First-principles data

Q: What does r2SCAN+U give for Ni2O12Rb2S3 (#198)?
A: The elastic shear modulus is 41 GPa and the Young's modulus is 103 GPa.

Task: estimate the r²SCAN result for TiInB (Cmmm).
Answer: E_form -0.6 eV per atom

Task: estimate the a learned potential, on slabs that it relaxed and DFT didn't result for hexagonal gadolinia (face: (0 0 1)).
Answer: average surface energy of the equilibrium crystal shape from slabs relaxed with a machine-learned potential rather than DFT 1.16 J/m^2, relative area of the predominant {hkl} family on the equilibrium crystal shape (ECS), from MLIP-optimized slabs without DFT reoptimization 59 %, Wulff shape flatness (MLIP-relaxed slabs, no DFT relaxation) 1.13, elongation of the Wulff construction from slabs optimized with a machine learning interatomic potential but not with DFT 1, equilibrium morphology sphericity (slabs optimised by ML potential, not by DFT) 0.90 and Wulff area fraction of {001} from slabs relaxed with a machine-learned potential and not with DFT 20 %

Q: What does r2SCAN+rVV10 give for K12Hg2BiTe5 (potassium mercury bismuth telluride) (#160)?
A: The atomic volume is 42 Å³ per atom.

Q: What does r²SCAN give for a GaNO2Zn2(010) slab (#36)?
A: The valence band maximum below the vacuum level is 5.8 eV.

Task: estimate the r²SCAN result for PbMnO3 (lead manganite) (#148).
Answer: ρ 6.53 g/cc and cohesive energy per atom 4.68 eV per atom

Q: What does GGA-PBEsol give for AlB2 (P6/mmm)?
A: The bulk elastic modulus is 191 GPa.
In experiments on it, the bulk modulus is 170 GPa.

Q: What does RPA on RPBE's orbitals, for r2SCAN's lowest face give for stishovite (silicon dioxide)?
A: The RPA surface energy is 1.37 J/m^2.

Q: What does r²SCAN give for Ba2ThPd3 (Immm)?
A: The ρ is 7.97 g/cc, the formation energy ΔEcp relative to the most competing phases is 56 meV atom⁻¹, the cohesive energy per atom is 4.35 eV per atom and the electronic DOS g(EF) is 0.72 per eV per atom.

Task: estimate the r²SCAN result for WReCo2P2 (Pmn21).
Answer: bulk elastic modulus 288 GPa

Q: What does r²SCAN give for LiAlTa2Nb2O12 (C2/m)?
A: The ρ is 6.48 g/cc, the formation energy ΔEcp relative to the most competing phases is 35 meV atom⁻¹ and the cohesive energy per atom is 6.76 eV per atom.

Task: estimate the r2SCAN+rVV10 result for In2Bi (P63/mmc).
Answer: elastic shear modulus 11 GPa and Young's modulus 32 GPa

Task: estimate the r²SCAN result for the (0001) facet of Ti3Ag2N2 (titanium silver nitride) (#166).
Answer: electron work function 3.9 eV

Task: estimate the r2SCAN+rVV10 result for VTe2 (vanadium ditelluride) (#12) (remark: the magnetic order is undecided).
Answer: maximum local moment m_max 1.55 μ_B, spontaneous magnetization 0.20 T, unsigned degree of spin polarisation at EF 57 % and min(E_non-FM) − EFM 2 meV per magnetic atom

Q: What does r2SCAN+rVV10 give for the (103) facet of Y2HfS5 (yttrium hafnium sulfide) (#62)?
A: The γ_surf is 0.9 J/m^2.

Q: What does r²SCAN give for a Ba2MgO9SrTa2(01-11) slab (#164)?
A: The γ_surf is 1.2 J/m^2.

Task: estimate the r²SCAN result for BaZnSi (barium zinc silicide) (#187) (remark: metallic, and in good metals electrons carry most of the heat).
Answer: Debye-averaged speed of sound 2.96 km/s, highest acoustic velocity v_max over all propagation directions 4.73 km/s, lowest elastic wave velocity along any direction 2.42 km/s, longitudinal acoustic impedance of the polycrystalline aggregate 21.2 MRayl and Cahill–Watson–Pohl κL,min at T = 300 K 0.58 W m-1 K-1

Q: What does r²SCAN give for Rh2TiGe (rhodium titanium germanide) (#139)?
A: The ρ is 9.62 g/cc, the formation energy ΔEcp relative to the most competing phases is -25 meV atom⁻¹, the cohesive energy per atom is 5.69 eV per atom and the electronic DOS g(EF) is 0.28 per eV per atom.

Task: estimate the r²SCAN result for O11Te2W4 (#139).
Answer: elastic shear modulus 61 GPa and Young's modulus 155 GPa

Task: estimate the r²SCAN result for GaAlAs2 (gallium aluminum arsenide) (#33).
Answer: bulk elastic modulus 74 GPa

Task: estimate the r²SCAN result for a ClPZn2(110) slab (#33).
Answer: γ_surf 0.4 J/m^2

Task: estimate the r²SCAN result for PdAl2 (Fm-3m).
Answer: atomic volume 17 Å³ per atom

Task: estimate the r²SCAN result for AgBaNaO4Si (#82).
Answer: net magnetic moment μ 0.0 μB/atom

Task: estimate the HSE result for BeN3SiY (#9).
Answer: calculated direct band gap 3.07 eV and calculated band-gap energy (incl. SOC) 2.83 eV

Task: estimate the r²SCAN result for the (011) facet of MgIr3O6 (magnesium iridium oxide) (#4).
Answer: γ_surf 1.7 J/m^2

Q: What does r²SCAN give for the (20-21) facet of La-Ni-Zn compound LaNi2Zn3 (#191) (non-spin-polarized)?
A: The γ_surf is 1.3 J/m^2.

Task: estimate the r2SCAN+U result for Cu2Ni4O12Te3 (#2).
Answer: ρ 5.88 g/cc and formation energy ΔEcp relative to the most competing phases 48 meV atom⁻¹

Task: estimate the r²SCAN result for the Zr-Nb-Al compound Zr3NbAl2 (#164).
Answer: net magnetic moment μ 0.0 μB/atom

Task: estimate the r²SCAN result for the (01-12) facet of Li-Ir-Pt-Zn compound LiIrPt3Zn3 (#166).
Answer: γ_surf 1.9 J/m^2

Q: What does r²SCAN give for tetragonal silicon disulfide (#122)?
A: The ρ is 2.28 g/cc, the formation energy ΔEcp relative to the most competing phases is 22 meV atom⁻¹ and the cohesive energy per atom is 4.26 eV per atom.
When SiS2 (Ibam) is measured, the cohesive energy is 4.21 eV per atom (heats of formation). When SiS2 (orthorhombic, Ibam) is measured, the density is 2.04 g/cm³.

Q: What does r2SCAN+rVV10 give for Rh2SnTe (rhodium tin telluride) (#14)?
A: The ρ is 9.83 g/cc, the formation energy ΔEcp relative to the most competing phases is 45 meV atom⁻¹, the cohesive energy per atom is 4.84 eV per atom and the electronic DOS g(EF) is 0.48 per eV per atom.

Q: What does r²SCAN give for the (11-20) surface of K3B6O10Br (R3m)?
A: The γ_surf is 1.1 J/m^2.